First-principles data

| formula | space group | system | theory | remark | result |
|---|---|---|---|---|---|
| monoclinic ordered Mg0.5Zn0.5S | Cm, No. 8 | -1.2% (001) biaxial strain | PBEsol | - | elastic strain energy 2.530 meV atom⁻¹; half-trace of the in-plane stress tensor (compression negative) -1.376 GPa |
| Sc2Ge2Te5 | P-3m1 | - | LDA | doubtful | harmonic mean of the directional hole effective masses 0.632 m_0 |